DFT results

rhombohedral Ga3B2P3Sb2 (space group R3m, no. 160) by PET-OMAD-S (machine-learned potential) (remark: without LO-TO splitting) => top zone-centre optical mode 689 cm^-1
orthorhombic BaSrMgAs2 (space group Cmc21, no. 36) by PET-OMAD-S+D3(BJ) (machine-learned potential) (remark: without LO-TO splitting) => top zone-centre optical mode 281 cm^-1
HfFeIrZn (space group F-43m) by MACE-MPA-0 (machine-learned potential) (remark: without LO-TO splitting) => top zone-centre optical mode 178 cm^-1
tetragonal La3AuGa2 (space group P4/mmm, no. 123), biaxial ε∥ = -2.25%, (001) plane by PET-OMat-S (machine-learned potential) (remark: without LO-TO splitting) => top zone-centre optical mode 131 cm^-1
NbIrAgAl (space group F-43m) by HSE (remark: without LO-TO splitting) => top zone-centre optical mode 258 cm^-1
monoclinic LuScAu2O6 (space group P2/m, no. 10), biaxial ε∥ = +4.5%, (100) plane by GGA-PBEsol (remark: without LO-TO splitting) => top zone-centre optical mode 731 cm^-1
orthorhombic Ti3Ta2NbMn3Ru3 (space group Cmm2, no. 35) by HSE (remark: without LO-TO splitting) => top zone-centre optical mode 354 cm^-1
rhombohedral Ti2GeN (space group R-3m, no. 166) by GGA-PBEsol (remark: without LO-TO splitting) => top zone-centre optical mode 620 cm^-1
In5AlP4As2 (space group P3m1), +2.4% biaxial strain in the (0001) plane by PET-MAD-S 1.6 (machine-learned potential) (remark: without LO-TO splitting) => top zone-centre optical mode 416 cm^-1
trigonal YScCu2Ga2 (space group P-3m1, no. 164), under 3 GPa pressure by r²SCAN (remark: without LO-TO splitting) => top zone-centre optical mode 254 cm^-1
tetragonal NiPt (space group P4/mmm, no. 123), cell parameters taken from RuPt by PET-OMat-S (machine-learned potential) (remark: without LO-TO splitting) => top zone-centre optical mode 174 cm^-1
Rb3KI4 (space group Cmmm) by GGA-PBEsol (remark: without LO-TO splitting) => top zone-centre optical mode 103 cm^-1